Simulation summary

CaBi2O4 (space group C2/m); r2SCAN; isochoric specific heat capacity (298 K): 0.283 J g⁻¹ K⁻¹
GdY₃V₄O₁₆ (space group C222); r2SCAN; isochoric specific heat capacity (298 K): 0.502 J g⁻¹ K⁻¹
BaLaCuS₃ (space group Pnma); r2SCAN; isochoric specific heat capacity (298 K): 0.324 J g⁻¹ K⁻¹
bismuth scandate (space group R3̄); r2SCAN; isochoric specific heat capacity (298 K): 0.343 J g⁻¹ K⁻¹
Cu2CoO3 (space group Pmmn); r2SCAN+U; isochoric specific heat capacity (298 K): 0.522 J g⁻¹ K⁻¹
CaGe(BO₃)₂ (space group R3̄); r2SCAN; isochoric specific heat capacity (298 K): 0.659 J g⁻¹ K⁻¹
Cs₂LiTlCl₆ (space group Fm3̄m); r2SCAN+rVV10; isochoric specific heat capacity (298 K): 0.348 J g⁻¹ K⁻¹
AgZn2WO6 (space group P1); r2SCAN; isochoric specific heat capacity (298 K): 0.378 J g⁻¹ K⁻¹